Calculated properties

rhenium adatom on a free-standing trigonal-prismatic (2H) MoS<sub>2</sub> monolayer
functional: r²SCAN+rVV10
remark: the same atoms are lower as another defect; not checked against measurements
binding energy of the free neutral atom to the sheet (positive if bound): 2.11 eV

Pd adsorbed on free-standing monolayer 1T-SnSe<sub>2</sub>
functional: rev-vdW-DF2
remark: the adatom has sunk in, nearly as a split interstitial; not checked against measurements
binding energy of the free neutral atom to the sheet (positive if bound): 3.76 eV